First-principles data

At the rev-vdW-DF2 level, the cyclo[CH(O)CHCHCH$_2$CHCH] surface species on rhodium (100) shows a minimum adsorbate–surface O–Rh distance of 2.09 Å, a minimum adsorbate–surface C–Rh distance of 2.16 Å, a r(O–C) within the adsorbate of 1.45 Å and a max. C-C bond length (adsorbate) of 1.51 Å.